Compound; Symmetry; Method; Remark; E_f [eV per atom]; expt.
ReW2MoO12; P4mm; DFT (PBE); -; -1.9; -
BiSb3Te6; Pm; LAK; doubtful: it includes the strain energy of another functional's geometry; 0.0; -
ordered AlSb0.75As0.25; P-43m; DFT (PBE); -; -0.2; -
Ga6 S2 Se3 Te1; Cm; PET-MAD-S 1.6+D3(BJ) (machine-learned potential); -; -0.7; -
herzenbergite (stannous sulfide); -; vdW-DF-cx; -; -0.6; formation enthalpy = -100 kJ/mol (298 K)
Ca4 O1 S11 Zr4; P1; DFT (PBEsol); doubtful: it includes the strain energy of another functional's geometry; -1.9; -
ordered Al0.25In0.5Ga0.25P0.75As0.25; P1; DFT (PBEsol); -; -0.3; -
ordered Ge0.5Si0.5O2; P-421m; vdW-DF-C09; doubtful: it includes the strain energy of another functional's geometry; -2.3; -